DFT results

ordered Hf₀.₅Zr₀.₅O₂ [No. 115], +0.8% [110] uniaxial strain by DFT-PBEsol => strain averaged over the two transverse directions -0.155 %
Al₂NP [No. 160], -3% [11̄00] uniaxial strain by DFT-PBEsol => strain averaged over the two transverse directions 0.792 %
In₂Ga₂AlAs₅ [No. 160], -2% [11̄00] uniaxial strain by DFT-PBE => strain averaged over the two transverse directions 0.514 %
Mo₃CrS₄Se₄ [No. 156], +1.6% [112̄0] uniaxial strain by rVV10 => strain averaged over the two transverse directions -0.352 %
Ta2Nb3VN6 [P3m1], +2% uniaxial strain along [1-100] by DFT-PBEsol => strain averaged over the two transverse directions -0.432 %
Nb2Co3Ag [R-3m], -1% uniaxial strain along [1-100] by DFT-PBE => strain averaged over the two transverse directions 0.363 %
α-quartz SiO₂, +2% [0001] uniaxial strain by DFT-PBE => strain averaged over the two transverse directions -0.230 %
Pb₂NbTiO₆ [No. 123], +1% [110] uniaxial strain by DFT-PBE => strain averaged over the two transverse directions -0.339 %
Ni2SeS [P-6m2], +3% uniaxial strain along [1-100] by DFT-PBE => strain averaged over the two transverse directions -1.169 %
In₃As₂Sb [No. 156], -0.75% [112̄0] uniaxial strain by DFT-PBEsol => strain averaged over the two transverse directions 0.248 %
In₅Ga₃Se₆S₂ [No. 156], +1.6% [0001] uniaxial strain by PBE+D3(BJ) => strain averaged over the two transverse directions -0.166 %
Mn₂Fe₅ [No. 166], +1.5% [0001] uniaxial strain by DFT-PBE (remark: doubtful) => strain averaged over the two transverse directions -0.268 %
Ta₈C₅ [No. 166], -1.5% [0001] uniaxial strain by DFT-PBE => strain averaged over the two transverse directions 0.468 %
Nb2W2S7Se [P3m1], -3% uniaxial strain along [1-100] by PBE+D3(BJ) => strain averaged over the two transverse directions 0.620 %
YScN2 [P4/mmm], +2% uniaxial strain along [110] by DFT-PBEsol => strain averaged over the two transverse directions -0.378 %
hexagonal CdSe, -1.5% [0001] uniaxial strain by DFT-PBEsol => strain averaged over the two transverse directions 0.487 %
SnGeSSe3 [P3m1], -1% uniaxial strain along [1-100] by r²SCAN+D3(BJ) => strain averaged over the two transverse directions 0.282 %
ordered Sn₀.₈Ge₀.₂Se₂ [No. 164], -1.2% [11̄00] uniaxial strain by PBE+D3(BJ) => strain averaged over the two transverse directions 0.398 %
ordered Cd₀.₂Zn₀.₈S [No. 160], +1% [0001] uniaxial strain by DFT-PBEsol => strain averaged over the two transverse directions -0.270 %
PbSn₄S₅ [No. 139], -2% [001] uniaxial strain by DFT-PBEsol => strain averaged over the two transverse directions 0.187 %
tetragonal SrC₂, -3% [110] uniaxial strain by DFT-PBE => strain averaged over the two transverse directions 0.438 %
SrIn2 [P63/mmc], -2% uniaxial strain along [1-100] by DFT-PBE => strain averaged over the two transverse directions 0.572 %
matlockite-type BaFBr [P4/nmm], -2.4% uniaxial strain along [110] by DFT-PBEsol => strain averaged over the two transverse directions 0.811 %
Tl2Al2SSe3 [P3m1], -2.4% uniaxial strain along [1-100] by PBE+D3(BJ) => strain averaged over the two transverse directions 0.619 %
β-V2N [P-31m], -1% uniaxial strain along [11-20] by DFT-PBEsol => strain averaged over the two transverse directions 0.288 %
Li₄TaCo₃O₈ [No. 166], -1.5% [0001] uniaxial strain by DFT-PBEsol => strain averaged over the two transverse directions 0.309 %
MgZnO2 [P3m1], -3% uniaxial strain along [11-20] by DFT-PBEsol => strain averaged over the two transverse directions 1.074 %
ordered Cd₀.₅Hg₀.₅S [No. 115], -1% [110] uniaxial strain by DFT-PBEsol => strain averaged over the two transverse directions 0.431 %
K4SrSe2F2 [P4/mmm], +2.4% uniaxial strain along [001] by PBE+D3(BJ) => strain averaged over the two transverse directions -0.004 %
LuNaSSe [No. 109], +1% [110] uniaxial strain by DFT-PBE => strain averaged over the two transverse directions -0.292 %
Zn₄S₂SeTe [No. 156], +4.5% [0001] uniaxial strain by DFT-PBEsol => strain averaged over the two transverse directions -1.037 %
Ti5Ge3 [P63/mcm], -2% uniaxial strain along [1-100] by DFT-PBEsol => strain averaged over the two transverse directions 0.559 %